Calculated properties

[r2SCAN] tetragonal Ca2Cu [#139]: r2SCAN resistivity of a square wire of width 8 nm at 300 K = 23.0 micro-ohm cm
[r2SCAN] trigonal Sc2H2S [#164]: r2SCAN resistivity of a square wire of width 8 nm at 300 K = 32.6 micro-ohm cm
[r2SCAN] hexagonal Ti3Ir2PdGa3 [#189]: r2SCAN resistivity of a square wire of width 8 nm at 300 K = 147.2 micro-ohm cm
[r2SCAN] tetragonal Ti4MoRuB4 [#83]: r2SCAN resistivity of a square wire of width 8 nm at 300 K = 17.2 micro-ohm cm